Within HISS, the Ga_Si-Zr_Si associate in low quartz (SiO₂) (spin-polarized, total moment 1 μB at charge state 0 and 0 μB at charge state -1) (remark: the pair isn't bound at some charges; such barriers missed their lab check, and real ones can be far lower) is found to have a Marcus capture barrier (hole capture at charge -1) of 0.07 eV.
Within r2SCAN, the Ga_Al-Va_Al associate in wurtzite AlN (P6₃mc, No. 186) (spin-polarized, total moment 2 μB at charge state -1 and 1 μB at charge state -2) (remark: such barriers missed their lab check, and real ones can be far lower) is found to have a Marcus capture barrier (hole capture at charge -2) of 0.97 eV.
The Asᵢ defect in zincblende GaAs (μ_tot(q = 0) = 1 μB, μ_tot(q = -1) = 0 μB, q = 0 in a metastable atomic configuration) was studied in HSE06 (remark: other motions may carry the capture; such barriers missed their lab check, and real ones can be far lower), where its Marcus capture barrier (electron capture at charge 0) equals 0.01 eV.
Within r2SCAN, Au on Si's site next to Bi on Si's site in diamond cubic Si (Fd-3m) (net spin 3 μB at charge +1 and 2 μB at charge 0, in a metastable form at charge 0) (remark: the spin is unsure; a lower electronic state was found; such barriers missed their lab check, and real ones can be far lower) is found to have a Marcus capture barrier (electron capture at charge +1) of 1.29 eV, a classical capture barrier from the configuration-coordinate curves (hole capture at charge 0) of 0.00 eV and a Marcus capture barrier (hole capture at charge 0) of 0.00 eV.
Within HSE06, Mg on Si's site next to Mg on Si's site in 4H-SiC (P63mc) (on the hexagonal site of Si and the quasi-cubic site of Si, net spin 5 μB at charge +1 and 4 μB at charge 0, in a metastable form at charge 0) (remark: the spin is unsure; such barriers missed their lab check, and real ones can be far lower) is found to have a Marcus capture barrier (hole capture at charge 0) of 0.00 eV.
Within r2SCAN, the P_Si-Oᵢ associate in β-Si₃N₄ (μ_tot(q = +1) = 0 μB, μ_tot(q = 0) = 1 μB, q = 0 in a metastable atomic configuration) (remark: the pair isn't bound at some charges; the carrier changes its orbital on the way; such barriers missed their lab check, and real ones can be far lower) is found to have a Marcus capture barrier (electron capture at charge +1) of 0.00 eV, a classical capture barrier from the configuration-coordinate curves (hole capture at charge 0) of 0.42 eV and a Marcus capture barrier (hole capture at charge 0) of 0.51 eV.
The C_O defect in periclase (MgO) (spin-polarized, total moment 0 μB at charge state +6 and 1 μB at charge state +5) was studied in HSE06 (remark: it has rearranged away from the named sites; one charge is never the lowest (negative U); an unsure charge correction; such barriers missed their lab check, and real ones can be far lower), where its Marcus capture barrier (electron capture at charge +6) equals 2.11 eV, its classical capture barrier from the configuration-coordinate curves (hole capture at charge +5) equals 0.58 eV and its Marcus capture barrier (hole capture at charge +5) equals 0.52 eV.
The Se_O defect in monoclinic ZrO₂ (at the O site with 3 Zr neighbors (average distance 2.09 Å), spin moment 0 μB in the +8 charge state and 1 μB in the +7 charge state) was studied in HISS (remark: it has rearranged away from the named sites; one charge is never the lowest (negative U); an unsure charge correction; one vibration describes it poorly; such barriers missed their lab check, and real ones can be far lower), where its Marcus capture barrier (electron capture at charge +8) equals 0.43 eV.